Calculated properties

Cd5S2Te3 [R-3m]
functional: PBEsol
formation enthalpy: -0.33 eV/atom